Compound & Symmetry & Case & experiment & Method & Remark & Result \\
\hline
TaNiSi & F-43m, cubic & - & - & optB88-vdW & without LO-TO splitting & top zone-centre optical mode 293 cm^-1 \\
TiSnS4 & I-4, tetragonal & [001] axis strained uniaxially by -1.5% & - & DFT-LDA & - & E(ε) − E(0) 0.395 meV/atom; axial stress under uniaxial loading (tensile positive) -0.346 GPa \\
In2AsSb & P3m1 & at 4.5 GPa & - & PET-OMAD-S (machine-learned potential) & without LO-TO splitting & top zone-centre optical mode 224 cm^-1 \\
HgAuAlO4 & R3m, rhombohedral & - & - & GGA-PBEsol & - & volume 12.6 Å³ per atom \\
Pb7S6Se & C2/m, monoclinic & [001] axis strained uniaxially by +1% & - & mBJ & - & mh* (harmonic average over directions) 0.188 m_e \\
CuZnCl4 & P-4m2, tetragonal & biaxial ε∥ = -0.75%, (001) plane & - & PBE+D3(BJ) & - & strain component in the direction normal to (001) 1.059 % \\
ordered Mg0.5Zn0.5O & Pmma, orthorhombic & +2% biaxial strain parallel to (100), zero out-of-plane strain & Mg0.5Zn0.5O (alloy): band gap = 4.5 eV (film) & HSE06@PBE & - & computed band gap Eg 3.08 eV \\
YSc2InN4 & Cm, monoclinic & [100] axis strained uniaxially by +0.5% & - & PET-OMAD-S (machine-learned potential) & - & volume 12.3 Å³ per atom \\
TaRuCu2 & P4/mmm, tetragonal & - & - & GGA-PBE & - & lowest zone-center optical phonon frequency (negative if imaginary) 134.1 cm^-1 \\
ReSTe & F-43m, cubic & - & - & r2SCAN meta-GGA & - & computed band gap Eg 0.26 eV \\
ordered In1.5Ga0.5O3 & R3, rhombohedral & [0001] axis strained uniaxially by -2.4% & - & HSE06@PBE & - & computed smallest direct gap 2.846 eV \\
TiAsCl & P3m1, trigonal & +1% biaxial strain parallel to (0001), zero out-of-plane strain & - & GW (G₀W₀@PBEsol) & - & computed smallest direct gap 1.344 eV \\
anosovite-type tritantalum pentanitride & - & biaxial ε∥ = -0.8%, (001) plane & - & GGA-PBE & - & mh* (harmonic average over directions) 0.547 m_e; E(ε) − E(0) 2.671 meV/atom; average in-plane stress (tensile positive) -3.982 GPa \\
ReTeSe & - & two-dimensional structure & - & r2SCAN meta-GGA & - & work function Φ 4.20 eV \\
InBAs2 & P-4m2 & +1.5% biaxial strain in the (001) plane & - & GGA-PBE & - & volume 21.3 Å³ per atom \\
WMo3N2 & Imm2 & -1.5% biaxial strain in the (001) plane & - & GGA-PBE & - & N(E) within ~0.2 eV of EF 0.519 states/eV per atom; E(ε) − E(0) 8.322 meV/atom; average in-plane stress (tensile positive) -7.776 GPa \\